monoclinic Ru2USi2 [C2/m, #12] by r2SCAN -> density of electronic states g(E) within roughly 0.4 eV on either side of the Fermi level 0.649 states/eV per atom, maximum site-projected spin moment 2.199 μB; vs measured: Ru2USi2 (CeCu2Si2 type, I4/mmm): ordered moment 0.03 μB (for U)
hexagonal SnAl5Sr2Ba3 [P-6m2, #187], neutral Ba_{Sr} center, 33-atom cell by HSE06 -> density of electronic states g(E) within roughly 0.4 eV on either side of the Fermi level 0.331 states/eV per atom
hexagonal MoW2TaN4 [P-6m2, #187] by HSE06 -> density of electronic states g(E) within roughly 0.4 eV on either side of the Fermi level 0.260 states/eV per atom
tetragonal Ga2Mg6Sr [P4/mmm, #123] by HSE12s -> density of electronic states g(E) within roughly 0.4 eV on either side of the Fermi level 0.347 states/eV per atom
tetragonal Ti3Se2 [I4/mmm, #139], P_{Se} center, 1 in 10 by HSE06+D3(BJ) -> density of electronic states g(E) within roughly 0.4 eV on either side of the Fermi level 0.403 states/eV per atom
tetragonal MoTa2HfC4 [I-4m2, #119], Sn_{Ta} center (site 1 of 2), 25% Sn by LDA -> density of electronic states g(E) within roughly 0.4 eV on either side of the Fermi level 0.330 states/eV per atom
MnAlB [C2/m], neutral Al vacancy, 36-atom cell by PBEsol -> density of electronic states g(E) within roughly 0.4 eV on either side of the Fermi level 0.571 states/eV per atom
monoclinic Ru3TiO8 [P2/m, #10] by PBEsol -> density of electronic states g(E) within roughly 0.4 eV on either side of the Fermi level 0.653 states/eV per atom
Au2Al [Pnma] by HSE06 -> density of electronic states g(E) within roughly 0.4 eV on either side of the Fermi level 0.194 states/eV per atom
Zr3InN [Cmcm], neutral In vacancy, 30-atom cell by PBEsol -> density of electronic states g(E) within roughly 0.4 eV on either side of the Fermi level 0.646 states/eV per atom
tetragonal Ga2MnTa [P4/mmm, #123] by r2SCAN -> density of electronic states g(E) within roughly 0.4 eV on either side of the Fermi level 0.438 states/eV per atom, spin polarization ratio near the Fermi energy -15.65 %, maximum site-projected spin moment 3.615 μB
Ti3Ir [Fm-3m], neutral Ti vacancy (next to 8 Ti), 32-atom cell by PBEsol -> density of electronic states g(E) within roughly 0.4 eV on either side of the Fermi level 1.426 states/eV per atom
tetragonal SnVNb14 [P4/mmm, #123], neutral v_{Nb} center (site 1 of 5), 32-atom cell by HSE06 -> density of electronic states g(E) within roughly 0.4 eV on either side of the Fermi level 0.913 states/eV per atom
tetragonal Au3Pd12Mn [P4/mmm, #123], neutral V_{Pd} center (site 2 of 5), 32-atom cell by r2SCAN+rVV10 -> density of electronic states g(E) within roughly 0.4 eV on either side of the Fermi level 1.041 states/eV per atom, spin polarization ratio near the Fermi energy -10.57 %, maximum site-projected spin moment 4.271 μB
tetragonal Al2AuPtCa [P4/nmm, #129], neutral N_{i} center, 30-atom cell by MGGAC -> density of electronic states g(E) within roughly 0.4 eV on either side of the Fermi level 0.422 states/eV per atom
monoclinic Ni8YLa3 [Cm, #8] by HSE12s -> density of electronic states g(E) within roughly 0.4 eV on either side of the Fermi level 0.406 states/eV per atom
trigonal Ti2Hf3Se9Te [P3m1, #156], neutral V_{Se} center (site 1 of 9), 45-atom cell by r2SCAN+D3(BJ) -> density of electronic states g(E) within roughly 0.4 eV on either side of the Fermi level 0.355 states/eV per atom
orthorhombic Al3ZnAg4La2 [C222, #21] by vdW-DF2 -> density of electronic states g(E) within roughly 0.4 eV on either side of the Fermi level 0.686 states/eV per atom
trigonal Bi2Hf4SbAs [P-3m1, #164], Ga_{As} center, 1 in 4 by r2SCAN -> density of electronic states g(E) within roughly 0.4 eV on either side of the Fermi level 0.382 states/eV per atom
rhombohedral Ag6Au8Pt [R-3, #148], neutral V_{Au} center (next to 6 Ag and 7 Au), 30-atom cell by LDA -> density of electronic states g(E) within roughly 0.4 eV on either side of the Fermi level 0.282 states/eV per atom
trigonal InBa3Sb2O9 [P-3m1, #164] by LDA -> density of electronic states g(E) within roughly 0.4 eV on either side of the Fermi level 0.057 states/eV per atom
rhombohedral NiIrGe2Si2 [R-3m, #166], Al_{Ge} center, 1 in 8 by revTPSS -> density of electronic states g(E) within roughly 0.4 eV on either side of the Fermi level 0.300 states/eV per atom
cubic Rh6Mn2B [Fm-3m, #225], neutral V_{B} center, 36-atom cell by PBEsol -> density of electronic states g(E) within roughly 0.4 eV on either side of the Fermi level 1.101 states/eV per atom, spin polarization ratio near the Fermi energy 41.29 %, maximum site-projected spin moment 3.431 μB
rhombohedral CrTiMn2Te6 [R3, #146], Bi_{Mn} center (next to 6 Te and 1 Ti), 1 in 8 by HSE06 -> density of electronic states g(E) within roughly 0.4 eV on either side of the Fermi level 0.359 states/eV per atom, spin polarization ratio near the Fermi energy 3.02 %, total spin magnetic moment of the cell 6.725 μB, maximum site-projected spin moment 4.532 μB
RhBiS2 [R-3m], neutral Rh-on-Bi antisite, 28-atom cell by N12 -> density of electronic states g(E) within roughly 0.4 eV on either side of the Fermi level 0.299 states/eV per atom
NbAu4Ag [P4/mmm], neutral Au vacancy (next to 8 Au and 4 Nb), 24-atom cell by PBEsol -> density of electronic states g(E) within roughly 0.4 eV on either side of the Fermi level 0.534 states/eV per atom
orthorhombic SnAlCu14 [Amm2, #38], neutral V_{Cu} center (site 7 of 7), 48-atom cell by r2SCAN -> density of electronic states g(E) within roughly 0.4 eV on either side of the Fermi level 0.290 states/eV per atom
triclinic BiSb2GaTe6 [P1, #1], Se_{Te} center (site 2 of 6), 1 in 18 by BEEF-vdW (remark: doubtful: the cells may differ in a second way, such as a distortion that only some of them made, so their differences needn't come from the stated change) -> density of electronic states g(E) within roughly 0.4 eV on either side of the Fermi level 0.129 states/eV per atom
monoclinic CuIrBa2S5O [Cm, #8] by N12 (remark: doubtful) -> density of electronic states g(E) within roughly 0.4 eV on either side of the Fermi level 0.524 states/eV per atom
tetragonal Au5Hf3 [P4/mmm, #123], neutral V_{Au} center (site 3 of 3), 32-atom cell by AM05 -> density of electronic states g(E) within roughly 0.4 eV on either side of the Fermi level 0.563 states/eV per atom
beta-molybdenum diboride by HSE06 -> density of electronic states g(E) within roughly 0.4 eV on either side of the Fermi level 0.246 states/eV per atom
monoclinic AgWSr2O6 [C2/m, #12], neutral H_{i} center, 30-atom cell by HSE06 (remark: doubtful: a missing or small moment may come from starting with too little spin, or none) -> density of electronic states g(E) within roughly 0.4 eV on either side of the Fermi level 0.176 states/eV per atom